Al4InAs2Sb3 (Cm) / LMBJ (remark: doubtful) / electron band mass: 0.28 m₀
Be2HgCd2S5 (R3m) / DFT (r2SCAN) / electron band mass: 0.22 m₀
Al2Au2SSe3 (C2) / DFT-PBEsol / electron band mass: 0.28 m₀
Ga2TeS (R3m) / rev-vdW-DF2 / electron band mass: 0.21 m₀
PbMg2SiAs4 (I-4) / LAK / electron band mass: 0.36 m₀
Al3GdLa2Te6 (P1) / DFT (r2SCAN) (remark: doubtful) / electron band mass: 0.45 m₀
Cd2Si2PSb3 (C2) / DFT-PBEsol / electron band mass: 0.06 m₀
SrAgPO4 (I-4) / DFT-PBEsol / electron band mass: 0.55 m₀
Al2CdZn2Se6 (P1) / DFT-PBEsol / electron band mass: 0.14 m₀
ZnCdMg2Te4 (P3m1) / PBEsol+U / electron band mass: 0.12 m₀
CaBaH2N2 (I41md) / DFT-PBEsol / electron band mass: 0.31 m₀
CdRb2F2Br2 (I4/mmm) / WC / electron band mass: 0.42 m₀
InBiCa2S5 (Cmc21) / r2SCAN+rVV10 / electron band mass: 0.30 m₀
Cu2RbCs3AsP (Pm) / r2SCAN+D3(BJ) / electron band mass: 0.42 m₀
VLuBa2O6 (Fm-3m) / MGGAC / electron band mass: 1.01 m₀
MgPb4Se2Te3 (R3m) / HISS / electron band mass: 0.22 m₀